Computed values

[PBEsol] C, 2D form, in-plane uniaxial ε = +1%, ⊥ shortest lattice translation (remark: without LO-TO splitting): top zone-centre optical mode = 1569 1/cm
[PET-OMat-S (machine-learned potential)] trigonal CaMg2N2 [#164] (remark: without LO-TO splitting): top zone-centre optical mode = 474 1/cm
[PBEsol] trigonal ScInAl2N4 [#156], -3% isotropic strain within the (10-10) plane (remark: without LO-TO splitting): top zone-centre optical mode = 776 1/cm
[SevenNet-l3i5 (machine-learned potential)] hcp Al, -1.6% isotropic strain within the (0001) plane (remark: without LO-TO splitting): top zone-centre optical mode = 259 1/cm